Formula  Symmetry  System  Theory  Remark  Result
amorphous Ga-Zn-O with Ga:Zn = 1:1  -  Ga atom (bonded to 4 O; 3.70 Å from the defect) at an O vacancy with one H 2.4 Å away (charge -1; as H on metal; the missing O was bonded to 1 Ga and 2 Zn; the metals nearest to the vacant site are Ga at 1.4 Å, Zn at 1.6 Å, Zn at 1.7 Å, Ga at 3.3 Å and Ga at 3.4 Å)  HSE06 on r2SCAN geometries  such values missed their lab check; a learned potential made the glass; metals trap two of the electrons  quadrupole interaction constant C_Q of the ⁷¹Ga nucleus -11.4 MHz
gaseous 4-MeOC6H4NH2  -  name: 4-methoxyaniline  binary-encounter-Bethe (BEB) theory on G0W0 levels//ωB97X-D3(BJ)  not checked against measurements  energy of the electron-impact ionisation cross-section maximum 75 eV
galena (PbS)  Fm-3m  Mo on Pb's site  DD-RSH-CAM  this charge state isn't settled  nearest-neighbour distance dNN of Mo (neighbour: S), charge +1 2.54 Å; displacement of Mo from the lattice site in charge state +1 0.03 Å
Nb3Al  Pm-3n  free-standing [111] NW (diameter 0.77 nm), wire stoichiometry Al6Nb18, 24 atoms in the 1D unit cell  PBEsol on rescaled r2SCAN geometries  this method missed its lab check on elements' work functions  WF 3.63 eV
step Al(CH3)(ad) + H(ad) → CH4(ad) + Al(ad) on the Rh (100) facet  -  -  rev-vdW-DF2  -  Al-C separation at the saddle point for the dissociating bond 2.17 Å; carbon-hydrogen distance in the activated complex (bond being formed) 1.49 Å; rigid-slab imaginary frequency at the first-order saddle point, given as a positive number 1180 cm⁻¹; transition-state net Bader charge of the adsorbate 1.43 e; ZPE correction to the forward barrier -0.02 eV
amorphous In-Ga oxide (In:Ga = 2:1)  -  In atom (with a share of the trapped electrons; neighbours O at 2.18, 2.22, 2.37, 2.38 and 2.52 Å; nearest metal Ga at 2.72 Å; 3.42 Å from the defect) at an O vacancy holding one H (charge -1; as H on metal; the missing O was bonded to 2 In and 1 Ga; nearest metals Ga at 1.9 Å, In at 2.1 Å, In at 2.3 Å, In at 3.2 Å and Ga at 3.3 Å)  LAK ΔSCF on r2SCAN geometries  not checked against measurements; a learned potential made the glass; metals trap two of the electrons, and in HSE06 such forms are almost never as stable as charge +1; without the cell's charged background, about 0.2 eV higher per unit of positive charge  XPS chemical shift ΔEb of the In 3d level relative to its mean in the defect-free film -0.22 eV
CoSi2  Fm-3m  B interstitial, B on the Co site with the host atom pushed off it, p(B2H6) = p(H2) = 1 bar, assuming no compound formation  DFT (r2SCAN)  not checked against measurements; the lowest interstitial has a host atom off its site, which may take a high barrier to reach; in the undisturbed crystal it would dissolve less, bind to vacancies much more strongly and perhaps move faster; beyond the dilute limit, so only a formal value  log10 of the boron solubility (atoms per host atom) at 400 °C 0.8; log10 of the boron solubility (atoms per host atom) at 800 °C 2.8
amorphous HfAl2O5 network  -  reaction Hf-O + HBr → Hf-Br + H-O of one molecule with one Hf-O bond, at one 2.04 Å bond picked for a low transition state and for a low product, with the attacked Hf bonded to 7 O, and the leaving O to 3 Hf at angles of 99° and 111° to the bond, in the product  r2SCAN+rVV10  a learned potential made the glass; other bonds change too; the molecule falls apart with no barrier  Bader charge on Hf at the site of attack 2.58 e; Bader charge on the leaving O atom -1.43 e; partial charge (Bader) on the molecule's Br -0.65 e; partial charge (Bader) on the transferred H 0.62 e
isolated slab with 6 metal-atom layers built from bulk ferroelectric Pca21 ZrO2 in the (001) orientation  -  polar c axis, 1 × 2 in-plane cell, 2 OH⁻/H⁺ pairs (OH⁻ added to the positive face, H⁺ to the negative face), Ta_Zr and N_O co-doping at 1 and 1 per 53 Å² cell, dopants at the positive face in its outermost cation layer  r2SCAN+rVV10  this method missed its lab check; includes a lasting rearrangement of the host  segregation energy relative to the film centre, negative if favourable -1.121 eV per Ta
aqueous [Hf(C4H6NO4)(OH)3(H2O)2]  -  octahedral, singlet, ligand bound by 1 carboxyl O, protonated at amine N; ligand, in any protonation state: L-aspartate  B3LYP-D4/C-PCM with 12 explicit outer waters  -  mean Hf–O_carboxyl distance 2.155 Å; average Hf–O distance to the hydroxo ligands 2.026 Å; Hf–water bond distance (avg.) 2.278 Å; total number of HBs donated to the outer solvating waters 4; no. of H-bonds accepted from outer H₂O 7
gaseous GaH(OtBu)  -  name: (tert-butoxo)hydridogallium  binary-encounter-Bethe (BEB) theory on G0W0 levels//ωB97X-D3(BJ)  not checked against measurements  8 eV total electron ionisation (EI) cross-section 0.0121 Å²; 10 eV total electron ionisation (EI) cross-section 0.255 Å²; 12 eV total electron ionisation (EI) cross-section 0.781 Å²; 15 eV total electron ionisation (EI) cross-section 2.43 Å²; 20 eV total electron ionisation (EI) cross-section 6.23 Å²; 30 eV total electron ionisation (EI) cross-section 11.6 Å²
monoclinic HfO2(001) hydroxylated to 7.6 bridged OH groups/nm²  -  surface Hf atom (bonded to 6 O, and to O of the adsorbate; 1.1 Å below the adsorbate-free surface's top heavy atom; one of 2 alike) beside intact adsorbed CO2, coverage 0.95 × 10¹⁴ cm⁻²  PBEsol ΔSCF on r2SCAN+rVV10 geometries  its lab check passed, but had no case like this; a bond of the surface opens; less sure for a transition metal in a compound  EB(Hf 4f7/2) − EB(substrate Hf 4f7/2) 0.20 eV
MoH2Cp2 adsorbed on Mo(321) precovered with 6.6 CO per nm²  -  slab area 1.67 × 10⁻¹⁴ cm² per cell  r2SCAN+rVV10//rev-vdW-DF2  the same calculation in rev-vdW-DF2 missed its lab check on clean surfaces; an adsorbate's ring lies on the surface, and has nearly left its metal  adsorbate binding energy (negative = attractive) -3.69 eV
amorphous In-Ga-Zn-O (In:Ga:Zn = 1:4:1)  -  O atom (bonded to 1 In and 2 Ga; 3.69 Å from the defect) at interstitial H (charge -1; as H on metal; nearest metals Ga at 1.8 Å, In at 1.9 Å, Ga at 2.2 Å, Ga at 3.2 Å and Ga at 3.3 Å)  DFT (r2SCAN)  not checked against measurements; a learned potential made the glass; usually not the lowest form at this charge; includes a lasting rearrangement of the glass; without the cell's charged background, about 0.2 eV higher per unit of positive charge; with the core hole its sign may differ  initial-state O 1s core-level binding energy shift relative to the O average in the defect-free film -0.17 eV; initial-state ΔBE(O 1s) vs. the same atom without the defect -0.11 eV
ZrSi2  Cmcm  Rh on Zr's site  PBEsol on r2SCAN geometries  not checked against measurements  defect formation energy of dissolved Rh, chemical potentials fixed by bulk Rh and bulk Zr 2.23 eV
bare bixbyite In2O3(111)  -  surface In atom (bonded to 5 O, and to F of the adsorbate; 0.8 Å below the adsorbate-free surface's top heavy atom; one of 2 alike) beside reacted F2 (split into 2 × F (on In)), coverage 0.56 per nm²  HSE06 ΔSCF on r2SCAN+rVV10 geometries  its lab check passed, but had no case like this; its calibration, in a metal, may not carry over; other products may be lower  In 3d5/2 core ionization energy (relative to the vacuum level of the surface with no adsorbate, calibrated using one experimental peak) 449.32 eV
C  Fd-3m  complex formed by a substitutional Mg dopant and a single vacancy, charge -2, spin 1, about D3d symmetry, nucleus: C with 4 C at 1.50 to 1.55 Å, 1.5 Å from the atom with the most spin, mean of 12 alike  DD-PBE0 on HSE06 geometries  -  carbon-13 contact hyperfine coupling -3.26 MHz; b(¹³C) (where A∥ = a + 2b) 0.68 MHz; integrated spin magnetization in the atom's Voronoi volume 0.005 electrons
hydroxylated (0001) surface of hexagonal La2O3 with 10.0 OH groups per square nanometer  -  loss peak (mostly the O-H stretch of weakly hydrogen-bonded OH bonded to three La) in the infrared difference spectrum (after less before, reacting groups only, field normal to the surface, 20 cm-1 line width) of the step O-H* + MoO2Cl2 → O-MoO2Cl* + HCl, computational cell 1.2 nm² in area  r2SCAN+rVV10  such values missed their lab check in r2SCAN+rVV10; one of several forms of this termination; the product may have lower forms  harm. freq. 3718 cm⁻¹
fluorine-terminated rutile SnO2(110) at 9.3 F nm⁻²  -  reaction Sn(OCH3)4* → Sn vacancy + Sn(OCH3)4(g) at a top Sn atom (originally bonded to 5 O and 1 F), periodic surface cell, 1.29 nm² in area  ωB97M-V//r2SCAN+rVV10  not checked against measurements; a state may be metastable; sensitive to the slab's thickness  energy change on desorption of the etch product 3.82 eV
CH3CH(CH2)NCHCH(ads) on the mixed Ni–Si termination of NiSi(010) (unit cell edges b < a < c)  -  -  RPBE//rev-vdW-DF2  the same calculation in rev-vdW-DF2 missed its lab check  formation energy relative to CH4(g), NH3(g) and H2(g) 5.21 eV
gas-phase reaction Re(CO)5 → Re(CO)4 + CO  -  -  a collision-limit estimate on CCSD(T)//PBE0-D3(BJ)  not checked against measurements; the program warned about an electronic state  log₁₀ of the upper-bound high-pressure-limit rate coefficient in s⁻¹ at 200 °C -3.6; log₁₀ of the upper-bound high-pressure-limit rate coefficient in s⁻¹ at 300 °C 0.2; log₁₀ of the upper-bound high-pressure-limit rate coefficient in s⁻¹ at 400 °C 2.9
HBr-covered tetragonal SrTiO3(001), SrO-terminated, at 2.5 HBr per nm², starting from the bare surface  -  removal of one surface atom as H2O(g), periodic surface cell, 1.21 nm² in area  HSE06//r2SCAN+rVV10  not checked against measurements; an upper bound  energy required for removal at the least strongly held site found, any ligands being taken from the surface 1.11 eV
amorphous Ga-Zn oxide (Ga:Zn = 2:1)  -  Ga atom (with a share of the trapped electrons; neighbours O at 1.88, 1.89 and 1.95 Å; nearest metal Ga at 2.62 Å; 1.5 Å from the defect) at an O vacancy (charge 0; the missing O was bonded to 2 Ga and 1 Zn; nearest metals Ga at 1.5 Å, Ga at 1.5 Å, Zn at 2.3 Å, Ga at 2.9 Å and Ga at 3.3 Å)  HSE06 on r2SCAN geometries  such values missed their lab check; a learned potential made the glass  quadrupole interaction constant C_Q of the ⁷¹Ga nucleus 18.4 MHz; asymmetry parameter of the nuclear quadrupole interaction 0.77
CaF2  Fm-3m  O on F's site next to O on F's site, charge +2, Cs but nearly C2v symmetry, local vibrational mode: the only one, mainly a stretch of O-O  DFT (r2SCAN)  -  harmonic wavenumber shift Δν̃ of the doubly ¹⁸O-labeled defect relative to the ¹⁶O/¹⁶O defect -87.1 cm⁻¹
SrO  Fm-3m  cleavage on the (210) plane, cut between atomic planes 1.15 Å apart, with Sr and O outermost on both sides  DFT (r2SCAN)  not checked against measurements  unrelaxed work of separation (both surfaces combined) 2.39 J m-2; σ_max of the rigid traction–separation curve 13.6 GPa; separation δ at maximum traction 0.6 Å; unrelaxed cleavage energy per broken bond 0.74 eV
the reaction CoI* → Co* + I* on Co(0001)  -  -  r2SCAN+rVV10//rev-vdW-DF2  the same calculation in rev-vdW-DF2 missed its lab check  activation energy (Ea) relative to the adsorbed reactant state 0.15 eV
Si0.5Ge0.5(100)-2×1 with 1 ML of Cl (one on every dimer atom)  -  N atom (in H8NSi3; bonded to 3 Si) of reacted trisilylamine (split into ClH8NSi3 (with Cl from the slab, with no bond to the surface) and H (on Ge)), coverage 0.82 × 10¹⁴ cm⁻²  r2SCAN ΔSCF on r2SCAN+rVV10 geometries  its lab check passed, but had no case like this; one random arrangement of the alloy; other products may be lower  N 1s core ionization energy (relative to the vacuum level of the surface with no adsorbate, calibrated using one experimental peak) 403.24 eV
organosilicate glass (SiCOH) with one methyl group to three Si (modelled as Si30C10O55H30)  -  reaction Si-CH3 + HBr → Si-Br + CH4 of one molecule with one Si-CH3 bond, lowest found in a search over such bonds  rev-vdW-DF2 on r2SCAN+rVV10 geometries  the same calculation in r2SCAN+rVV10 missed its lab check on reaction energies; the glass is a bond-switching model  net reaction energy (zero at infinitely separated molecule and glass, byproduct evolved as free gas, exothermic negative) -0.94 eV
clean TiN(100) surface  -  surface Ti atom (bonded to 5 N, and to C of the adsorbate; 0.1 Å below the adsorbate-free surface's top heavy atom) beside the adsorbed product of the step CCTBA → CO* + C11H10Co2O5* (CCTBA dissociates at its Co-C bond), coverage 0.86 × 10¹⁴ cm⁻²  r2SCAN ΔSCF on r2SCAN+rVV10 geometries  its lab check passed, but had no case like this; its calibration, in a metal, may not carry over; the product may have lower forms  Ti 2p3/2 core-level binding energy relative to EF (calibrated against one experimental peak) 454.63 eV
HCN adsorbed on Si-terminated NbSi2(10-12) with 3.9 × 10¹⁴ atoms/cm² of predeposited Si  -  slab area 1.53 × 10⁻¹⁴ cm² per cell  r2SCAN+rVV10//rev-vdW-DF2  the same calculation in rev-vdW-DF2 missed its lab check on clean surfaces; the search may have missed a lower arrangement of the layer  adsorbate binding energy (negative = attractive) -1.69 eV
amorphous Ga-Zn-O with Ga:Zn = 5:1  -  O atom (bonded to 3 Ga at 1.84 to 2.02 Å), no defects, quench #4  LAK on r2SCAN geometries  such values missed their lab check; a learned potential made the glass  ¹⁷O quadrupolar coupling constant C_Q -4.57 MHz
α-cristobalite SiO2(101) with a single-silanol density of 4.9 nm⁻²  -  band of the O-H stretch of weakly hydrogen-bonded OH bonded to Si (the higher in wavenumber of 2 such; 2 modes per cell) at the reacting site after the step O-SiMe3* + AlCl3 → O-AlCl2* + SiMe3Cl (earlier: SiMe3(NMe2) binds at O-H and loses NMe2 as HNMe2), computational cell 1.6 nm² in area  rev-vdW-DF2  such values missed their lab check in r2SCAN+rVV10; the product may have lower forms  intensity-weighted average harmonic wavenumber 3602 cm⁻¹